{"compound": "GaAl2Hf", "space_group": "F222", "method": "DFT (PBEsol)", "R(589 nm) [%]": 52.78, "index of refraction at 589 nm": 5.275, "index of refraction at 193 nm": 0.923, "extinction coefficient k at 193 nm": 2.820}
{"compound": "NiRuW2", "system": "(100) surface slab, about 8 Å thick ({110} on the underlying tetragonal axes), with Rh for the outermost Ni", "method": "HISS", "work function Φ [eV]": 4.8}
{"compound": "KCl (muriate of potash)", "system": "neutral Cl-site vacancy (VCl), 32-atom cell, K-rich", "method": "DFT (r2SCAN)", "defect formation energy [eV]": 0.4}
{"compound": "ZnCuHf4", "space_group": "P4/mcc", "system": "neutral Zn on the Hf site (ZnHf), 24-atom cell", "method": "DFT (r2SCAN)", "avg. 1NN radial relaxation around the defect (+ outward, − inward) [Å]": -0.004, "maximum host-atom displacement [Å]": 0.063}
{"compound": "Ca2Al2O5 (C2A)", "space_group": "Ima2", "method": "WC", "calculated maximum gap around the Fermi energy [eV]": 3.672, "calculated energy separation between the highest filled and lowest empty states [eV]": 3.672}
{"compound": "In2CuNiPd", "space_group": "P3m1", "system": "neutral In on the Pd site (InPd), 30-atom cell, from the pure elements", "method": "r²SCAN-L", "remark": "doubtful: it includes the strain energy of another functional's geometry", "defect formation energy [eV]": 0.6}
{"compound": "Ca8PN4(001) surface", "space_group": "F-43m", "system": "15.7 Å film", "method": "DFT (PBEsol)", "surface energy [J m⁻²]": 0.5}
{"compound": "InSnI3", "space_group": "C2/m", "system": "(110) surface, 8.6 Å film", "method": "DFT-LDA", "remark": "doubtful: it includes the strain energy of another functional's geometry", "surface energy [J m⁻²]": 0.2}
{"compound": "AgTi3(100) surface", "space_group": "P4/nmm", "system": "5.7 Å film", "method": "hybrid DFT (HSE06)", "remark": "doubtful: the cells may differ in a second way, such as a distortion that only some of them made, so their differences needn't come from the stated change", "work function Φ [eV]": 3.7}
{"compound": "Ga4In2P3Sb3", "space_group": "P3m1", "method": "MACE-MPA-0+D3(BJ) (machine-learned potential)", "G_VRH [GPa]": 23.77, "E_VRH [GPa]": 62.76, "elastic stiffness constant C11 [GPa]": 91.55, "elastic stiffness constant C12 [GPa]": 40.40, "elastic stiffness constant C13 [GPa]": 37.06, "elastic stiffness constant C33 [GPa]": 112.3}
{"compound": "Na2MoO4", "space_group": "Fddd", "system": "V substituting for Mo, 1 in 4", "method": "hybrid DFT (HSE06)", "substitution energy E_sub [eV]": 1.1}
{"compound": "Mn3Fe3Co2Ni4", "space_group": "P4mm", "system": "Pt substituting for Ni (site 1 of 4), 25% Pt", "method": "DFT (PBEsol)", "remark": "doubtful", "total spin moment ms of the cell [Bohr magnetons]": 12.95}
{"compound": "In5GaP3As3", "space_group": "Pm", "method": "SOGGA", "calculated energy separation between the highest filled and lowest empty states [eV]": 0.083}
{"compound": "AlCl3 (aluminium trichloride)", "space_group": "R-3", "system": "2D slab, 1 layer", "method": "HSE06+D3", "cleaving energy [J m⁻²]": 0.1}
{"compound": "GaPd2Mg", "space_group": "P4/mmm", "system": "neutral Ga on the Pd site (GaPd), 32-atom cell, from the pure elements", "method": "r²SCAN+rVV10", "defect formation energy [eV]": 1.3}
{"compound": "SrCa5O6", "space_group": "C2/m", "method": "DFT (PBEsol)", "hole eff. mass (directional harmonic avg.) [mₑ]": 0.824, "G_VRH [GPa]": 74.78, "E_VRH [GPa]": 183.1, "VRH Poisson's ratio": 0.224, "polycrystalline P-wave velocity [km/s]": 7.469}
{"compound": "Ga6Te2Se3S", "space_group": "Cm", "method": "DFT-LDA", "remark": "doubtful: it includes the strain energy of another functional's geometry", "E_form [eV/atom]": -0.5}
{"compound": "Au2In", "space_group": "I4/mcm", "system": "(101) surface, 9.1 Å film", "method": "DFT-LDA", "work function Φ [eV]": 4.7}
{"compound": "Cd2Zn2SeTe3", "space_group": "C2", "system": "S substituting for Te (site 1 of 2), 1 in 12", "method": "PET-OMat-S (machine-learned potential)", "substitution energy E_sub [eV]": -0.3}
{"compound": "Pb3MgS3Se", "space_group": "R3m", "system": "neutral Se-site vacancy (VSe), 32-atom cell, from the pure elements", "method": "MS0", "remark": "doubtful: it includes the strain energy of another functional's geometry", "defect formation energy [eV]": 2.1}
{"compound": "URu2Si2", "space_group": "I4/mmm", "system": "(100) surface, 4.1 Å film", "method": "DFT (PBEsol)", "remark": "not the ground state", "surface energy [J m⁻²]": 2.3}
{"compound": "Bi2Te2O", "space_group": "C2/m", "method": "HSE06+D3(BJ)", "calculated band-gap energy [eV]": 0.4}
{"compound": "SnY2C", "space_group": "R-3m", "system": "neutral C-site vacancy (VC), 28-atom cell", "method": "DFT-LDA", "DOS near EF (about ±0.4 eV) [states/eV per atom]": 0.420}
{"compound": "In2GeSTe2", "space_group": "I4mm", "system": "(100) surface, 8.4 Å film", "method": "MS0", "remark": "doubtful: it includes the strain energy of another functional's geometry", "surface energy [J m⁻²]": 0.1}
{"compound": "VB2F8", "space_group": "C2/m", "system": "neutral B interstitial (B_i), 33-atom cell, from the pure elements", "method": "r²SCAN+D3(BJ)", "defect formation energy [eV]": 3.4}
{"compound": "4H-SiC", "space_group": "P63mc", "system": "Ag substituting for Si (site 1 of 2), 1 in 16", "method": "TPSS", "maximum site-projected spin moment [Bohr magnetons]": 0.185}
{"compound": "SiAs2 (silicon diarsenide)", "system": "neutral Si-site vacancy (VSi) (site 2 of 2) in a sheet, 48-atom cell, As-rich", "method": "vdW-DF3-opt1", "remark": "doubtful: it includes the strain energy of another functional's geometry", "defect formation energy [eV]": 2.0}
{"compound": "ZnHgMg2Te4(11-20) surface", "space_group": "P3m1", "system": "9.0 Å film", "method": "SG4", "CBM depth below vacuum [eV]": 3.7}
{"compound": "ZnCd5Se3TeS2", "space_group": "Pm", "method": "DFT (PBEsol)", "E_form [eV/atom]": -0.5}
{"compound": "SnGeSi4", "space_group": "P3m1", "system": "neutral Ge vacancy (next to 1 Ge and 3 Si), 36-atom cell", "method": "BEEF-vdW", "DOS near EF (about ±0.4 eV) [states/eV per atom]": 0.169}
{"compound": "Pt2Hf3S3Se7", "space_group": "P3m1", "system": "neutral Hf-site vacancy (VHf) (site 1 of 3), 45-atom cell, from the pure elements", "method": "r²SCAN+D3(BJ)", "defect formation energy [eV]": 7.8}
{"compound": "ZnCd3Se4", "space_group": "Amm2", "method": "DFT (PBEsol)", "remark": "doubtful: the k-mesh, or the interpolation on it, may be too coarse", "R(589 nm) [%]": 24.13, "index of refraction at 589 nm": 2.889, "extinction coefficient k at 589 nm": 0.329}